- bare monoclinic HfO2(001), surface Hf atom (bonded to 6 O; 0.9 Å below the adsorbate-free surface's top heavy atom) beside reacted SiH3(NiPr2) (split into C6H16NSi (on Hf and O) and H (on Hf)), coverage 0.95 per nm²: r2SCAN+rVV10 (remark: the surface is metastable, as it has a lower form; other products may be lower) shortest bond length Hf-O 2.04 Å, longest bond length Hf-O 2.27 Å